Simulation summary

Compound & Space group & Case & Method & Remark & Result \\
\hline
monoclinic Ti$_4$Mo$_3$ (001) & C2/m & 10.4-Å-thick slab & r²SCAN+SOC & - & vacuum work function 3.81 eV \\
Heusler MnCo$_2$Si & Fm$\bar{3}$m & gold at the silicon position, doped with 12.5% gold & DFT-PBEsol & - & DOS within ~0.4 eV of E$_F$ 0.459 states/eV per atom; spin polarisation of the electronic states near the Fermi level 50.70 %; net spin magnetization integrated over the cell 37.03 μ_B; max. atomic spin moment m$_s$ 2.948 μ_B \\
CsLiSnCl6 & P312 & (11-20) surface, 9.8 Å film & hybrid DFT (HSE06) & - & theoretical minimum direct band gap 2.912 eV \\
tetragonal VPt$_{14}$Zn & P4/mmm & palladium at the platinum position (site 1 of 5), on 1 of 28 sublattice sites & r²SCAN+rVV10 & - & DOS within ~0.4 eV of E$_F$ 1.008 states/eV per atom \\
orthorhombic Sc$_4$In$_3$N$_7$ & Imm2 & arsenic at the nitrogen position (site 3 of 7), on 1 of 14 sublattice sites & DFT-PBEsol & - & substitutional energy 3.51 eV \\
trigonal La$_2$YO$_3$ (11$\bar{2}$0) & P$\bar{3}$m1 & 10.5-Å-thick slab & BEEF-vdW & doubtful: it includes the strain energy of another functional's geometry & surface energy σ 1.20 J m-2 \\
defect wurtzite HC$_2$N$_3$ (110) & - & 3.9-Å-thick slab & HSE12s & - & theoretical band gap E$_g$ 4.17 eV \\
orthorhombic Fr$_4$CuBr$_3$ & Cmmm & - & DFT-PBEsol & - & mean atomic volume 48.9 Å³ per atom \\
triclinic Ag$_4$Hg$_2$Sn$_2$Se$_3$S$_5$ & P1 & - & DFT (r2SCAN) & - & ΔH$_{mix}$ relative to Ag$_2$HgSnSe$_4$ (Pmn21) and Ag$_2$HgSnS$_4$ (Pmn21) 0.675 meV/atom \\
rhombohedral Mo$_2$AlC (11$\bar{2}$0) & R3m & 6.0-Å-thick slab & hybrid DFT (HSE06) & - & theoretical band gap E$_g$ 0.00 eV \\
orthorhombic Cd$_2$ZnSeTe$_2$ (100) & Cmc2$_1$ & 13.2-Å-thick slab & sX-LDA & doubtful: it includes the strain energy of another functional's geometry & surface energy σ 0.34 J m-2 \\
SrCaNI & P-6m2 & Br substituting for I (next to 6 Ca), 1 in 8 & MS2 & - & theoretical largest energy gap near the Fermi level 2.363 eV; theoretical electronic gap between occupied and empty levels 2.363 eV \\
tetragonal Y$_4$RuCu$_3$ (110) & P4/mmm & 9.6-Å-thick slab & DFT (LDA) & - & DOS within ~0.2 eV of E$_F$ 0.870 states/eV per atom \\
monoclinic Cs$_2$PbZn$_2$S$_4$ & C2/m & - & DFT-PBEsol & - & electron band mass 0.47 m₀ \\
rhombohedral Al$_7$P$_3$AsSb$_3$ & R3m & sulfur at the phosphorus position (site 2 of 3), on 1 of 9 sublattice sites & r²SCAN50 & doubtful & net spin magnetization integrated over the cell 1 μ_B \\
tetragonal NaLi$_2$CrO$_4$ & I$\bar{4}$2m & - & PET-OMat-S (machine-learned potential) & without LO-TO splitting & maximum zone-center phonon frequency (no LO-TO splitting) 777 cm-1 \\